Formula; Space group; Case; Method; Remark; Shortest Ru-Ru distance (among the unstrained crystal's neighbours, at the highest stress) [Å]; Longest Ru-Ru distance (among the unstrained crystal's neighbours, at the highest stress) [Å]
Ru; P63/mmc; in tension along [0001], other stresses relaxed; r²SCAN; past the first instability in r2SCAN; 2.63; 2.93